Simulation summary

At the DD-RSH-CAM level, an interstitial Cl atom (Cl_i) in ordered InAs0.25P0.75 (#215) (ordered alloy) shows a distance from the Cl atom to its nearest neighbour, P (charge +1) of 2.12 Å and a distance from the Cl atom to its nearest neighbour, In (charge -1) of 2.59 Å.